Calculated properties

At the harmonic transition-state theory on rev-vdW-DF2 level, the reaction SiHOC(CH3)(CHC(CH3)(O))* → acac* + SiH* on Co/Si-terminated CoSi2(110) (acac: acetylacetonate) (remark: this method missed its lab check on barriers; the surface itself rearranges; only an estimate, as no saddle converged) shows a log10 of the forward rate constant in s⁻¹ at 200 °C of 8.5, a log10 of the forward rate constant in s⁻¹ at 300 °C of 9.3, a log10 of the forward rate constant in s⁻¹ at 400 °C of 9.8 and a log10 k_b (s⁻¹ per site, unit coverages) at 300 °C of 6.8.
According to harmonic transition-state theory on r2SCAN+rVV10//rev-vdW-DF2, the reaction CHCN* → CH* + CN* on Al/Ru-terminated RuAl(110) (remark: the same calculation in rev-vdW-DF2 missed its lab check on barriers; the slab's lower magnetic state isn't used) has a log10 of the forward rate constant in s⁻¹ at 200 °C of 8.7, a log10 of the forward rate constant in s⁻¹ at 300 °C of 9.5, a log10 of the forward rate constant in s⁻¹ at 400 °C of 10.1 and a log10 k_b (s⁻¹ per site, unit coverages) at 300 °C of 0.0.
At the harmonic transition-state theory on RPBE//rev-vdW-DF2 level, the reaction Hf(CH2)(CH3)* → Hf(CH3)* + CH2* on Si-terminated HfSi(210) (axes b < c < a) shows a log10 of the forward rate constant in s⁻¹ at 200 °C of 1.4, a log10 of the forward rate constant in s⁻¹ at 300 °C of 3.3, a log10 of the forward rate constant in s⁻¹ at 400 °C of 4.7 and a log10 k_b (s⁻¹ per site, unit coverages) at 300 °C of 7.5.
At the harmonic transition-state theory on rev-vdW-DF2 level, the reaction Si2H6* → SiH3SiH2* + H* on Si-terminated Mo3Si(110) precovered with 3.0 CO per nm² (1.35 nm² cell) (remark: this method missed its lab check on clean surfaces' barriers; an adsorbate has partly split; the saddle has no imaginary mode on a rigid slab) shows a log10 of the forward rate constant in s⁻¹ at 200 °C of 12.2, a log10 of the forward rate constant in s⁻¹ at 300 °C of 12.2, a log10 of the forward rate constant in s⁻¹ at 400 °C of 12.3 and a log10 k_b (s⁻¹ per site, unit coverages) at 300 °C of 9.0.
At the harmonic transition-state theory on r2SCAN+rVV10//rev-vdW-DF2 level, the reaction Ru(cod)(CO)3* → Ru(cyclo[CCH2CH2CHCHCH2CH2CH])(CO)3* + H* on Ru(0001) precovered with 7.5 NH per nm² (1.59 nm² cell, cod: 1,5-cyclooctadiene) (remark: the same calculation in rev-vdW-DF2 missed its lab check on clean surfaces' barriers; it may split as it lands; the layer has a lower arrangement that the search missed; the barrier may be too high, as the path starts above the reactants' lowest state; the saddle has no imaginary mode on a rigid slab; may be too fast, as any rise to the separated fragments isn't counted) shows a log10 of the forward rate constant in s⁻¹ at 200 °C of 3.1, a log10 of the forward rate constant in s⁻¹ at 300 °C of 4.8 and a log10 of the forward rate constant in s⁻¹ at 400 °C of 6.0.
At the harmonic transition-state theory on rev-vdW-DF2 level, *WOCl4 + *H → *WOCl3 + *HCl on tetragonal WSi2(112), Si-terminated, with 7.2 H/nm² preadsorbed (1.24 nm² surface supercell) (remark: this method missed its lab check on clean surfaces' barriers; the layer rearranges into a higher form than its reference, and a lower one may exist; the barrier may be too high, as the path starts above the reactants' lowest state; the barrier may be too low, as DFT didn't follow the whole path; DFT didn't follow the whole path; may be too fast, as any rise to the separated fragments isn't counted; further bonds break past the saddle) shows a log10 of the forward rate constant in s⁻¹ at 200 °C, per site at unit coverages of -7.4, a log10 of the forward rate constant in s⁻¹ at 300 °C, per site at unit coverages of -3.7 and a log10 of the forward rate constant in s⁻¹ at 400 °C, per site at unit coverages of -1.2.
At the harmonic transition-state theory on optB88-vdW//rev-vdW-DF2 level, the reaction Ni(cyclo[CCHCHCHCH])(Cp)* → Ni(Cp)* + cyclo[CCHCHCHCH]* on Al-terminated Ni2Al3(10-11) (remark: the same calculation in rev-vdW-DF2 missed its lab check on barriers; the barrier may be too low, as DFT didn't follow the whole path) shows a log10 of the forward rate constant in s⁻¹ at 200 °C of 11.1, a log10 of the forward rate constant in s⁻¹ at 300 °C of 11.6, a log10 of the forward rate constant in s⁻¹ at 400 °C of 11.9 and a log10 k_b (s⁻¹ per site, unit coverages) at 300 °C of 4.9.
According to harmonic transition-state theory on rev-vdW-DF2, the MoO2(acac)2* → MoO(acac)2* + O* step on the (321) facet of Mo with a preadsorbed H layer of 7.8 per nm² (1.67 nm² cell, acac: acetylacetonate) (remark: this method missed its lab check on clean surfaces' barriers; the barrier may be far too high, as the path may not begin at the reactant's lowest pose; no saddle was found on the path; may be too fast, as any rise to the separated fragments isn't counted) has a log10 of the forward rate constant in s⁻¹ at 200 °C of 2.4, a log10 of the forward rate constant in s⁻¹ at 300 °C of 4.4, a log10 of the forward rate constant in s⁻¹ at 400 °C of 5.8 and a log10 of the reactive sticking probability at 300 °C, assuming no blocking by the layer of 0.0.